Compound  Case  Method  Remark  Result
Si0.5Ge0.5(100)-(2×1) with its dimer atoms each bearing one Cl  etch step (*Si)GeCl3 + Cl(g) → *Si• + GeCl4(g) (Cl• breaking the last Ge-Si back bond, from the Ge side; once the site has reacted with 2 Cl2), one Ge at the site coordinated before the step to Cl at 2.17, 2.17 and 2.17 Å and Si at 2.52 Å, 1.22 nm² simulation cell  transition-state theory on r²SCAN+rVV10  this method missed its lab check on barriers; includes the strain of a crowded layer; one random arrangement of the alloy; semilocal DFT tends to lower or remove radicals' barriers; without the halogen atom's spin-orbit coupling  log10 of the rate per empty site in s⁻¹ for gas-phase reactant at 1 Torr crossing the barrier at 25 °C 3.6; log10 of the rate per empty site in s⁻¹ for gas-phase reactant at 1 Torr crossing the barrier at 250 °C 3.8; log10 of the rate per empty site in s⁻¹ for gas-phase reactant at 1 Torr crossing the barrier at 600 °C 4.0
(10-10) face of α-quartz SiO2 carrying 7.6 vicinal silanol groups per nm²  etch step (*O)3SiF + HF(g) → (*O)2SiF2 + *OH (HF breaking the Si-O back bond), simulation cell of 1.31 nm²  transition-state theory on HSE06-D3(BJ)//r²SCAN+rVV10 with a ωB97M-V cluster correction  r2SCAN+rVV10 missed its lab check on barriers; a lower path may exist  log10 reaction rate (s⁻¹ per free site, from gas, 1 Torr, 250 °C) -10.0; log10 reaction rate (s⁻¹ per free site, from gas, 1 Torr, 600 °C) -5.1; log10 of the elementary-step rate constant in s⁻¹ from the adsorbed state at T = 25 °C -19.1; log10 of the elementary-step rate constant in s⁻¹ from the adsorbed state at T = 250 °C -5.6; log10 of the elementary-step rate constant in s⁻¹ from the adsorbed state at T = 600 °C 1.5
hydroxylated bixbyite In2O3(111), OH_br density = 3.4 nm⁻² (br = bridging)  reaction O-Ga(NMe2)2* + H2O → O-Ga(NMe2)(OH)* + HNMe2 (co-reactant's ligand exchange; following O-H* + Ga(NMe2)3 → O-Ga(NMe2)2* + HNMe2; the grafted Ga is bonded to two O of the surface), A = 1.78 nm² per surface cell  transition-state theory on rev-vdW-DF2//r²SCAN+rVV10  r2SCAN+rVV10 missed its lab check on barriers; a higher saddle may lie on the way; the barrier may be largely the molecule's release from another site  base-10 logarithm of the per-site rate (s⁻¹, per free site) of barrier crossing from the gas at 1 Torr and 300 °C -0.9; base-10 logarithm of the per-site rate (s⁻¹, per free site) of barrier crossing from the gas at 1 Torr and 400 °C -0.3; log10 k_ads→TS (k in s⁻¹) at 100 °C -5.5; log10 k_ads→TS (k in s⁻¹) at 200 °C -1.6; log10 k_ads→TS (k in s⁻¹) at 300 °C 1.0; log10 k_ads→TS (k in s⁻¹) at 400 °C 2.9
hydroxylated α-Al2O3(0001), with 15.3 bridging OH per nm²  reaction O-SiH2(NEt2)* + H2O → O-SiH2(OH)* + HNEt2 (co-reactant's ligand exchange; following O-H* + SiH2(NEt2)2 → O-SiH2(NEt2)* + HNEt2; the grafted Si is bonded to one O of the surface), 1.37 nm² cell  transition-state theory on r²SCAN+rVV10  this method missed its lab check on barriers; a higher saddle may lie on the way  log10 reaction rate (s⁻¹ per free site, from the gas, 1 Torr, 100 °C) -13.5; log10 reaction rate (s⁻¹ per free site, from the gas, 1 Torr, 200 °C) -10.2; log10 reaction rate (s⁻¹ per free site, from the gas, 1 Torr, 300 °C) -8.1; log10 reaction rate (s⁻¹ per free site, from the gas, 1 Torr, 400 °C) -6.5; log10 surface reaction rate constant (s⁻¹, from the adsorbed state, 100 °C) -11.8; log10 surface reaction rate constant (s⁻¹, from the adsorbed state, 200 °C) -6.8
stepped Si(001)-(2×1) with rebonded SB steps, H-terminated except at the reaction site  reaction SiH2Cl2(g) → SiH2Cl* + Cl* (dissociative adsorption) at two neighbouring rebonded atoms at a step's foot (bare Si and bare Si), A = 4.73 nm² per surface cell  transition-state theory on RPBE//r²SCAN+rVV10  r2SCAN+rVV10 missed its lab check on barriers; a lower path may exist  base-10 logarithm of the per-site rate (s⁻¹, per free site) of barrier crossing from the gas at 1 Torr and 400 °C -0.8; base-10 logarithm of the per-site rate (s⁻¹, per free site) of barrier crossing from the gas at 1 Torr and 600 °C -0.3; base-10 logarithm of the per-site rate (s⁻¹, per free site) of barrier crossing from the gas at 1 Torr and 800 °C 0.1; base-10 logarithm of the per-site rate (s⁻¹, per free site) of barrier crossing from the gas at 1 Torr and 1000 °C 0.5
mono-H-terminated Ge(111), one H per top-layer Ge  etch step I(g) → I (on its neighbour Ge), with the surface's Ge-Ge (the named bond) parted, which frees GeI3 (the first reaction of I• near the Ge-Ge back bond of (*Ge)GeI3), surface area of 1.25 nm² per cell  transition-state theory on r²SCAN+rVV10  this method missed its lab check on barriers; a barrierless path may exist; a lower path may exist; another bond may react more easily; semilocal DFT tends to lower or remove radicals' barriers; without the halogen atom's spin-orbit coupling  log10 of the rate per empty site in s⁻¹ for gas-phase reactant at 1 Torr crossing the barrier at 250 °C 2.3; log10 of the rate per empty site in s⁻¹ for gas-phase reactant at 1 Torr crossing the barrier at 600 °C 3.0
hydroxylated monoclinic HfO2(-111), with 2.3 terminal OH and 2.3 bridging OH per nm²  reaction O-ZrCl3* + H2O → O-ZrCl2(OH)* + HCl (co-reactant's ligand exchange; following O-H* + ZrCl4 → O-ZrCl3* + HCl; the grafted Zr is bonded to two O and one OH of the surface), 1.31 nm² cell  transition-state theory on HSE06-D3(BJ)//r²SCAN+rVV10  r2SCAN+rVV10 missed its lab check on barriers; a higher saddle may lie on the way; the barrier may be largely the molecule's release from another site; the products lie above the transition state  log10 reaction rate (s⁻¹ per free site, from the gas, 1 Torr, 400 °C) 0.9; log10 surface reaction rate constant (s⁻¹, from the adsorbed state, 100 °C) -7.7; log10 surface reaction rate constant (s⁻¹, from the adsorbed state, 200 °C) -3.1; log10 surface reaction rate constant (s⁻¹, from the adsorbed state, 300 °C) -0.2; log10 surface reaction rate constant (s⁻¹, from the adsorbed state, 400 °C) 1.9
β-Si3N4(0001) with 6.0 NH2 and 6.0 NH per nm²  etch step (*N)2(*NH)Si(CH3) + HF(g) → (*N)2(*NH)SiF + CH4(g) (HF replacing CH3), 1.50 nm² cell  transition-state theory on HSE06-D3(BJ)//r²SCAN+rVV10 with a ωB97M-V cluster correction  r2SCAN+rVV10 missed its lab check on barriers; a higher saddle may lie on the way  log10 reaction rate (s⁻¹ per free site, from gas, 1 Torr, 250 °C) -11.8; log10 reaction rate (s⁻¹ per free site, from gas, 1 Torr, 600 °C) -5.7; log10 of the elementary-step rate constant in s⁻¹ from the adsorbed state at T = 25 °C -24.9; log10 of the elementary-step rate constant in s⁻¹ from the adsorbed state at T = 250 °C -8.5; log10 of the elementary-step rate constant in s⁻¹ from the adsorbed state at T = 600 °C 0.3
3C-SiC(001)-2×1 with the rest of the surface covered by H  reaction H(g) + Cl* → HCl(g) (abstraction by a radical) at a surface Si atom, neighbouring Si site occupied by H, cell area 1.52 nm²  transition-state theory on r²SCAN+rVV10  this method missed its lab check on barriers  base-10 logarithm of the per-site rate (s⁻¹, per free site) of barrier crossing from the gas at 1 Torr and 1100 °C 4.5; base-10 logarithm of the per-site rate (s⁻¹, per free site) of barrier crossing from the gas at 1 Torr and 1350 °C 4.7; base-10 logarithm of the per-site rate (s⁻¹, per free site) of barrier crossing from the gas at 1 Torr and 1600 °C 4.9
zinc-blende-structure ZnS(110), clean  etch step *Zn + *SH + HCl(g) → *Zn-Cl + H2S(g) (HCl turning SH into H2S; once the site has reacted with 1 HCl), surface area of 1.22 nm² per cell  transition-state theory on HSE06-D3(BJ)//r²SCAN+rVV10  not checked against measurements; a barrierless path may exist; the products lie above the transition state  log10 of the rate per empty site in s⁻¹ for gas-phase reactant at 1 Torr crossing the barrier at 250 °C 0.2; log10 of the rate per empty site in s⁻¹ for gas-phase reactant at 1 Torr crossing the barrier at 600 °C 1.0; log10 k_ads→TS (s⁻¹) at 25 °C, adsorbed state as reactant -2.3; log10 k_ads→TS (s⁻¹) at 250 °C, adsorbed state as reactant 3.8; log10 k_ads→TS (s⁻¹) at 600 °C, adsorbed state as reactant 7.1
hydrogen-covered AlN(000-1)  reaction GaH(g) + H* → GaH2* (insertion in a surface bond) at a surface N atom, H-covered to 0.75 monolayer, 1.00 nm² periodic surface cell  transition-state theory on ωB97M-V//r²SCAN+rVV10  not checked against measurements  base-10 logarithm of the per-site rate (s⁻¹, per free site) of barrier crossing from the gas at 1 Torr and 1100 °C 2.7; base-10 logarithm of the per-site rate (s⁻¹, per free site) of barrier crossing from the gas at 1 Torr and 1350 °C 2.9; base-10 logarithm of the per-site rate (s⁻¹, per free site) of barrier crossing from the gas at 1 Torr and 1600 °C 3.0; log10 k_ads→TS (k in s⁻¹) at 1100 °C 7.8; log10 k_ads→TS (k in s⁻¹) at 1350 °C 8.7; log10 k_ads→TS (k in s⁻¹) at 1600 °C 9.3
InAs(110) clean surface  reaction Bi(CH3)3(g) → Bi(CH3)2* + CH3* (dissociative adsorption; Bi(CH3)2 goes to the As atom and CH3 to the In atom) at two bonded surface atoms (bare In and bare As), A = 1.57 nm² per surface cell  transition-state theory on HSE06-D3(BJ)//r²SCAN+rVV10  r2SCAN+rVV10 missed its lab check on barriers; a higher saddle may lie on the way; a lower path may exist  base-10 logarithm of the per-site rate (s⁻¹, per free site) of barrier crossing from the gas at 1 Torr and 400 °C -3.0; base-10 logarithm of the per-site rate (s⁻¹, per free site) of barrier crossing from the gas at 1 Torr and 550 °C -2.3; base-10 logarithm of the per-site rate (s⁻¹, per free site) of barrier crossing from the gas at 1 Torr and 700 °C -1.8; log10 k_ads→TS (k in s⁻¹) at 400 °C 1.4; log10 k_ads→TS (k in s⁻¹) at 550 °C 3.4; log10 k_ads→TS (k in s⁻¹) at 700 °C 4.8
amorphous InGaZnO4 with 6.9 × 10¹⁴ OH groups/cm²  reaction OH* + aniline → NHPh* + H2O (surface group's replacement), in-plane supercell area of 1.16 nm²  transition-state theory on r²SCAN+rVV10  not checked against measurements; a higher saddle may lie on the way; one patch of a glass that a learned potential made; the barrier may be largely the molecule's release from another site; the products lie above the transition state  log10 reaction rate (s⁻¹ per free site, from the gas, 1 Torr, 300 °C) 4.4; log10 reaction rate (s⁻¹ per free site, from the gas, 1 Torr, 400 °C) 3.8; log10 surface reaction rate constant (s⁻¹, from the adsorbed state, 100 °C) 3.3; log10 surface reaction rate constant (s⁻¹, from the adsorbed state, 200 °C) 5.4; log10 surface reaction rate constant (s⁻¹, from the adsorbed state, 300 °C) 6.7; log10 surface reaction rate constant (s⁻¹, from the adsorbed state, 400 °C) 7.7
otherwise H-terminated Ge(001)-(2×1)  reaction SbH3(g) → SbH2* + H* (dissociative adsorption; SbH2 goes to the Sn atom and H to the Ge atom) at the two atoms of one dimer (bare Ge and bare Sn), A = 2.56 nm² per surface cell  transition-state theory on HSE06-D3(BJ)//r²SCAN+rVV10 with a ωB97M-V cluster correction  r2SCAN+rVV10 missed its lab check on barriers; one fragment hasn't reached its own site  base-10 logarithm of the per-site rate (s⁻¹, per free site) of barrier crossing from the gas at 1 Torr and 300 °C 3.8; base-10 logarithm of the per-site rate (s⁻¹, per free site) of barrier crossing from the gas at 1 Torr and 400 °C 3.6; base-10 logarithm of the per-site rate (s⁻¹, per free site) of barrier crossing from the gas at 1 Torr and 500 °C 3.5; log10 k_ads→TS (k in s⁻¹) at 300 °C 6.8; log10 k_ads→TS (k in s⁻¹) at 400 °C 7.6; log10 k_ads→TS (k in s⁻¹) at 500 °C 8.2
(01-12) face of α-AlF3 after addition of one AlF3 formula unit  ligand transfer F* + HI → I* + HF, which hands I to the added Al atom (originally bonded to 5 F), surface area of 1.92 nm² per cell  transition-state theory on ωB97M-V//r²SCAN+rVV10  r2SCAN+rVV10 missed its lab check on barriers; the barrier may be largely the molecule's release from another site  log10 of the rate per empty site in s⁻¹ for gas-phase reactant at 1 Torr crossing the barrier at 150 °C -8.1; log10 of the rate per empty site in s⁻¹ for gas-phase reactant at 1 Torr crossing the barrier at 250 °C -6.1; log10 of the rate per empty site in s⁻¹ for gas-phase reactant at 1 Torr crossing the barrier at 350 °C -4.8; log10 k_ads→TS (s⁻¹) at 150 °C, adsorbed state as reactant -6.7; log10 k_ads→TS (s⁻¹) at 250 °C, adsorbed state as reactant -3.1; log10 k_ads→TS (s⁻¹) at 350 °C, adsorbed state as reactant -0.6
anatase TiO2(001) hydroxylated to 4.7 terminal OH per nm²  etch step *Ti + *OH + HCl(g) → *Ti-Cl + H2O(g) (HCl turning OH into H2O), surface area of 1.28 nm² per cell  transition-state theory on RPBE//r²SCAN+rVV10  not checked against measurements; the products lie above the transition state  log10 of the rate per empty site in s⁻¹ for gas-phase reactant at 1 Torr crossing the barrier at 25 °C -6.7; log10 of the rate per empty site in s⁻¹ for gas-phase reactant at 1 Torr crossing the barrier at 250 °C -3.1; log10 of the rate per empty site in s⁻¹ for gas-phase reactant at 1 Torr crossing the barrier at 600 °C -1.2; log10 k_ads→TS (s⁻¹) at 25 °C, adsorbed state as reactant 0.4; log10 k_ads→TS (s⁻¹) at 250 °C, adsorbed state as reactant 5.3
β-Ga2O3(010), hydroxylated, terminal OH 5.8 nm⁻², bridging OH 5.8 nm⁻²  reaction O-ZnMe* + H2O → O-Zn(OH)* + CH4 (co-reactant's ligand exchange; following O-H* + ZnMe2 → O-ZnMe* + CH4; the grafted Zn is bonded to one O and two OH of the surface), A = 1.37 nm² per surface cell  transition-state theory on rev-vdW-DF2//r²SCAN+rVV10  r2SCAN+rVV10 missed its lab check on barriers  base-10 logarithm of the per-site rate (s⁻¹, per free site) of barrier crossing from the gas at 1 Torr and 100 °C -3.8; base-10 logarithm of the per-site rate (s⁻¹, per free site) of barrier crossing from the gas at 1 Torr and 200 °C -2.8; base-10 logarithm of the per-site rate (s⁻¹, per free site) of barrier crossing from the gas at 1 Torr and 300 °C -2.1; base-10 logarithm of the per-site rate (s⁻¹, per free site) of barrier crossing from the gas at 1 Torr and 400 °C -1.6; log10 k_ads→TS (k in s⁻¹) at 100 °C -1.2; log10 k_ads→TS (k in s⁻¹) at 200 °C 1.7
clean Ru(0001)  etch step CHF3(g) → CHF2 (on 2 Ru) + F (on 1 Ru) (CHF3 breaking its C-F bond), surface area of 1.01 nm² per cell  transition-state theory on RPBE//r²SCAN+rVV10  not checked against measurements; a lower path may exist; its electronic state is in doubt  log10 of the rate per empty site in s⁻¹ for gas-phase reactant at 1 Torr crossing the barrier at 25 °C -30.8; log10 of the rate per empty site in s⁻¹ for gas-phase reactant at 1 Torr crossing the barrier at 250 °C -16.3; log10 of the rate per empty site in s⁻¹ for gas-phase reactant at 1 Torr crossing the barrier at 600 °C -8.3